Simulation summary

[HSE06] L12 TiPt3 (No. 221), uniaxial strain ε = -1% along [001]: calculated energy band gap = 0.00 eV
[PBEsol] C15b MgCu4Sn: volume = 14.1 Å^3/atom